{"compound": "ordered Sc0.5Al0.5N", "space_group": "P3m1, No. 156", "system": "-0.75% axial strain in the [11-20] direction", "method": "PBEsol", "remark": "without LO-TO splitting", "maximum zone-center phonon frequency (no LO-TO splitting) [1/cm]": 666}
{"compound": "Ba2LaNbO6", "space_group": "C2/m, No. 12", "method": "HSE06", "calculated E_gap [eV]": 4.62}